Calculated properties

Compound, Symmetry, Theory, avg. distance from Lu to its 8 NNs [angstrom], avg. distance from Y to its 8 NNs [angstrom]
YLuH4S4Cl2, Pm, r²SCAN, 2.799, 2.835